Simulation summary

With hybrid DFT (HSE06), we obtain for BaPr2NiO5 (space group P4/mbm) (remark: 4f levels left out) a calculated VBM–CBM gap of 4.14 eV.
With DFT (r2SCAN), we obtain for the Li3Y7Ge2S8(121) surface (space group P-1) a specific surface energy of 0.60 J/m².
With DFT (r2SCAN), we obtain for NaTi4S8 (space group F-43m) an average volume per atom of 20.6 A^3/atom.
With r2SCAN, against HSE06's band edges, we obtain for a boron dopant on a silicon site (B_{Si}) in Nd3Si6N11 (space group P4bm) (remark: 4f levels left out) a boron acceptor binding energy relative to the top of the valence band of 0.70 eV and a deepest defect transition level, from the nearer of the VBM and CBM of 0.70 eV.
With DFT (r2SCAN), we obtain for the (001) surface of Sr2TiGeO6 (space group P4/mmm) (another cut) a specific surface energy of 1.37 J/m².
With a fit to the RPA's screening (on r2SCAN's bands), we obtain for Sr2CaCd2As2Se2 (space group R-3m) a screening parameter μ of 1.21 Å⁻¹.
With DFT (r2SCAN), we obtain for Ti10Mo7Al47 (space group Pmmm) a shear modulus μ of 102 GPa and a tensile modulus of 242 GPa.
With DFT (r2SCAN), we obtain for the Cu2GaS3(111) surface (space group Fdd2) (remark: on the CuS side of (111), nearest to Cu and S) a H2O dissociation barrier relative to the adsorbed molecule at the r2SCAN level of 0.62 eV, a r²SCAN co-adsorption energy of adjacent H2O fragments of -0.27 eV and a r2SCAN transition-state energy for H2O dissociation of -0.26 eV.
With DFT (r2SCAN), we obtain for the ordered Hg0.25Zn0.75S(010) surface (space group Pmn21) a valence band maximum below the vacuum level of 6.10 eV.
With DFT (r2SCAN), we obtain for CeTi14Sn4TcO40 (space group P1) a crystal density of 5.06 g/cm^3 and an energy relative to competing phases of 47 meV/atom.
Calculations on SrPdO3 (space group Pbca) with DFT (r2SCAN) yield a formation enthalpy of -1.64 eV atom⁻¹.
Calculations on Nb3As2S2 (space group P63/mmc) with DFT (r2SCAN) yield a crystal density of 6.29 g/cm^3, an energy relative to competing phases of 62 meV/atom, a cohesive energy per atom of 5.39 eV atom⁻¹ and an electronic density of states at the Fermi level N(E_F) of 0.41 per eV per atom.